Simulation summary

tantalum tungsten boride (TaW2B6) (P6/mmm, No. 191); PBEsol; density of states within about 0.2 eV of the Fermi level 0.446 states/eV per atom
calcium hafnium ruthenium germanide (CaHfRu4Ge4) (C2/m, No. 12), sheared by +2.4% between the [001] and [010] axes; PBE; density of states within about 0.2 eV of the Fermi level 0.537 states/eV per atom; energy relative to the unstrained cell 2.413 meV/atom; shear stress 1.835 GPa
Al-Ag-Cu compound AlAgCu2 (P2/m, No. 10); PBE; density of states within about 0.2 eV of the Fermi level 0.294 states/eV per atom; mean Fermi velocity 9.023 10⁵ m/s
Ta-W-Co compound TaWCo6 (P-6m2, No. 187), +1.2% [11-20] uniaxial strain; PBE; density of states within about 0.2 eV of the Fermi level 0.956 states/eV per atom
B2 ruthenium monosilicide; r2SCAN (remark: doubtful); density of states within about 0.2 eV of the Fermi level 0.105 states/eV per atom
ordered Ta0.5Nb0.5C (P4/mmm, No. 123); PBEsol; density of states within about 0.2 eV of the Fermi level 0.329 states/eV per atom; mean Fermi velocity 8.751 10⁵ m/s; shear modulus (Hill average) 226.6 GPa; Young's modulus (Hill average) 554.3 GPa; elastic constant C11 623.1 GPa; elastic constant C12 243.3 GPa
Li-Pt compound LiPt7 (Fm-3m, No. 225); RPBE; density of states within about 0.2 eV of the Fermi level 1.212 states/eV per atom
Au-Pt-Sn compound Au2PtSn (Fm-3m, No. 225); LDA; density of states within about 0.2 eV of the Fermi level 0.446 states/eV per atom; mean Fermi velocity 7.599 10⁵ m/s